DFT results

WSTe [F-43m], (001) facet, d_slab = 15.2 Å
functional: LDA
density of states within about 0.2 eV of the Fermi level: 0.704 states/eV per atom

Cu₃Al₂ [R-3m], (10-11) facet, d_slab = 9.3 Å
functional: r2SCAN
remark: doubtful
density of states within about 0.2 eV of the Fermi level: 0.300 states/eV per atom

Sr₂AgGa [Amm2], (010) facet, d_slab = 4.5 Å
functional: BLYP
remark: doubtful
density of states within about 0.2 eV of the Fermi level: 0.690 states/eV per atom

Zr₂InAl [P4/mmm], (110) facet, d_slab = 6.5 Å
functional: r2SCAN
density of states within about 0.2 eV of the Fermi level: 0.875 states/eV per atom

MnFeSi [P-62m]
functional: HSE06
density of states within about 0.2 eV of the Fermi level: 0.232 states/eV per atom
spin polarisation near the Fermi level: -58.11 %
largest spin moment on one atom: 3.458 μB

Zn6InGa8 [R-3], (0001) surface, 9.4 Å film
functional: r2SCAN
density of states within about 0.2 eV of the Fermi level: 0.371 states/eV per atom

CaPdGa₂Ge [I4mm], (100) facet, d_slab = 4.1 Å
functional: HSE06
remark: doubtful
density of states within about 0.2 eV of the Fermi level: 0.333 states/eV per atom

Sc₂AsSb [P4/mmm], (110) facet, d_slab = 16.9 Å
functional: PBEsol
density of states within about 0.2 eV of the Fermi level: 0.122 states/eV per atom

tetragonal yttrium dicarbide
functional: r2SCAN
density of states within about 0.2 eV of the Fermi level: 0.242 states/eV per atom
mean Fermi velocity: 9.649 10⁵ m/s

Ti₄CSb₂ [I4/mmm], (001) facet, d_slab = 21.0 Å
functional: r²SCAN+SOC
density of states within about 0.2 eV of the Fermi level: 0.872 states/eV per atom

Y₃CBi [P6₃/mmc]
functional: MVS
density of states within about 0.2 eV of the Fermi level: 0.938 states/eV per atom

Ba₂N₂F [C2/c], (010) facet, d_slab = 6.2 Å
functional: PBEsol
density of states within about 0.2 eV of the Fermi level: 0.612 states/eV per atom